First-principles data

When GaSe (phase not stated) is measured, the electron affinity is 3.35 eV. Calculations on an ultrathin sheet of γ-GaSe (1 layer) with r2SCAN yield an E_vac − E_CBM of 3.64 eV. Calculations on the (11-20) surface of CdZnSSe (R3m) (6.1 Å film) with PBE+D3(BJ) yield an E_vac − E_CBM of 3.97 eV. With HSE06, we obtain for SnPbSe2(11-20) (R-3m) (17.3 Å film) an E_vac − E_CBM of 3.68 eV. With PBEsol, we obtain for the (100) surface of VSnO4 (Cmmm) (13.0 Å film) an E_vac − E_CBM of 6.33 eV. Calculations on Li3As(1 1 0) (Fm-3m) (15.2 Å film) with PBE yield an E_vac − E_CBM of 2.82 eV. When the (110) surface of GaAs (F-43m) is measured, the electron affinity is 4.07 eV (single crystal, (110) face, photoelectric threshold minus gap). Calculations on ZB GaAs(1 1 0) (16.3 Å film) with r2SCAN yield an E_vac − E_CBM of 4.06 eV. Calculations on Al3PAsSb(11-20) (P3m1) (8.2 Å film) with PBE yield an E_vac − E_CBM of 4.21 eV. With r²SCAN+D3(BJ), we obtain for a sheet of In4Se3S (C2/m) (1 layer) (remark: doubtful) an E_vac − E_CBM of 4.26 eV.